Computed values

crystal & symmetry & functional & result \\
\hline
Rh3Co2 & Cmmm & BEEF-vdW & near-Fermi-level density of states (DOS, window half-width ≈ 0.2 eV) 1.373 states/eV per atom; degree of spin polarisation around EF 1.72 %; largest local spin magnetic moment μ_spin 1.900 Bohr magnetons \\
VGaO3 & P63/mmc & r2SCAN+rVV10 & largest local spin magnetic moment μ_spin 1.862 Bohr magnetons \\